Cu<sub>2</sub>IrZn (P4/mmm, No. 123); HSE06; N(E) within ~0.2 eV of E<sub>F</sub>: 0.380 states/eV per atom; ⟨v<sub>F</sub>⟩: 5.964 10⁵ m/s